Calculated properties

compound	space group	case	theory	remark	net magnetic moment [μB/atom]
Hf2CoNiSi2	#160	-	revTPSS	-	0.15
B1 FeO	-	biaxial ε_∥ = +0.8%, (111) plane	PBEsol	-	2.00
SrFe2HfO6	#146	biaxial ε_∥ = +3%, (0001) plane	r2SCAN	-	0.00
Mn2GeO5	Cmc21	-	PBE+U	-	1.00
monoclinic Li2MnO3	-	+1.5% uniaxial deformation along [100]	LAK	not the ground state	0.50
Fe2CoPt	#25	-	PBE	-	1.96
CsFeS2O8	P-3m1	-	PBE+U	-	0.00
SrMnCoAs2	#119	-	RPBE	doubtful	0.26